Calculated properties

DFT (PBEsol) gives Ni3IrCo2GeSi5 in Pmm2, no. 25 an E_form of -0.45 eV atom⁻¹.
DFT (PBEsol) predicts that the lanthanum rhodium silicide LaRhSi2 in P2_1/m, no. 11 has an E_form of -0.98 eV atom⁻¹.
LAK gives the tin platinum selenide Sn2PtSe6 in C2/m, no. 12 (remark: doubtful: it includes the strain energy of another functional's geometry) an E_form of -0.36 eV atom⁻¹.
HSE06 hybrid DFT predicts that the iron indium gallium boride Fe6InGaB in P-6, no. 174 has an E_form of -0.01 eV atom⁻¹.
vdW-DF-cx predicts that Ti3Ru2 intermetallic in P4/mmm, no. 123 (remark: doubtful: it includes the strain energy of another functional's geometry) has an E_form of -0.62 eV atom⁻¹.
r2SCAN+D3(BJ) gives a two-dimensional crystal of TiZr2S3Se3 in Cm, no. 8 (1 ML) an E_form of -1.52 eV atom⁻¹.
HSE06 hybrid DFT predicts that the francium rubidium bromide FrRb2Br3 in P-3m1, no. 164 has an E_form of -1.91 eV atom⁻¹.
r2SCAN meta-GGA gives the copper gold oxide CuAuO2 in P6_3/mmc, no. 194 an E_form of -0.49 eV atom⁻¹.
DFT-LDA predicts that beta-tridymite SiO2 (remark: doubtful: it includes the strain energy of another functional's geometry) has an E_form of -3.13 eV atom⁻¹. Experiment gives SiO2 (alpha quartz, P3121) a formation enthalpy of -910.94 kJ/mol.
LAK gives Zr4Rh4In3Ga intermetallic in Imm2, no. 44 (remark: doubtful: it includes the strain energy of another functional's geometry) an E_form of -0.53 eV atom⁻¹.
rVV10 gives a two-dimensional crystal of AuSb2S2 in P2_1/m, no. 11 (1 ML) an E_form of -0.07 eV atom⁻¹.
DFT (PBEsol) predicts that the zirconium sulfide Zr5S4 in I4/m, no. 87 has an E_form of -1.41 eV atom⁻¹.